DFT results

Compound; Space group; Case; Theory; Remark; Mean density of states in a window of roughly ±0.2 eV centred on E_F [states/eV per atom]
Ta; P63/mmc; (0001) facet, 5.0 Å film; MS0; -; 1.773
Pd3Pt3Mo; P63/m; (0001) facet, 11.2 Å film; vdW-DF-cx; -; 0.886
AlAu2Ca2; C2/c; (100) facet, 19.7 Å film; r2SCAN; -; 0.518
PtY5Se4; I4/mmm; -; r2SCAN; doubtful; 0.450
Cu2YSi2; -; (100)-oriented slab, about 8 Å thick; HISS; -; 0.282
Pd4TaMg3; P4/mmm; (110) facet, 6.2 Å film; HSE06; -; 0.359
AlPdZr2; P4/mmm; (110) facet, 8.5 Å film; PBEsol; -; 1.017
La2Y4Sn3O2; I4/mmm; (101) surface, 9.1 Å film; HISS; -; 0.473